HSE06 run on Nowotny–Juza lithium zinc arsenide finished: computed lowest direct bandgap = 1.615 eV; vs measured: band gap = 1.5 eV (direct)
HSE06 run on cesium potassium sodium selenide (CsKNa₂Se₂) (P4mm) finished: computed lowest direct bandgap = 2.940 eV